Computed values

formula & space group & system & method & remark & result \\
\hline
Ni3In2Ge & P6/mmm & -2.4% biaxial strain in the (11-20) plane & r²SCAN & - & volume 15.7 Å³ per atom \\
Mg2PI & R3m, no. 160 & - & PBEsol & doubtful: the cell is unstable against strain in DFT & elastic constant C11 87.50 GPa; elastic constant C12 26.37 GPa; elastic constant C13 2.18 GPa; elastic constant C33 62.34 GPa; elastic constant C44 -60.16 GPa \\
NiAu2CuSn2 & Immm & +0.75% uniaxial strain along [001] & PET-OMat-S (machine-learned potential) & - & energy relative to the unstrained cell 0.318 meV/atom; uniaxial stress, positive in tension 0.726 GPa \\
Al4N3P & I-42m, no. 121 & using the Ga4N3P cell parameters & HSE12 & - & calculated band gap 2.23 eV \\
BaSe3 & Cmcm & - & PET-OMat-S+D3(BJ) (machine-learned potential) & - & elastic Debye temperature 131.8 K \\
SrSc2Se4 & Fd-3m, no. 227 & - & r²SCAN & - & static permittivity 16.2 \\
CsRbPb2Br6 & Pmn21, no. 31 & - & PBEsol & - & longitudinal speed of sound in a polycrystal 2.208 km/s; transverse speed of sound in a polycrystal 1.185 km/s; elastic Debye temperature 119.6 K \\
KRb3Ag4Se4 & I4mm, no. 107 & - & PET-MAD-S 1.6 (machine-learned potential) & - & energy of formation -0.79 eV per atom \\